According to r2SCAN meta-GGA, CsScSe2 (R-3m) has an optical dielectric constant of 5.95.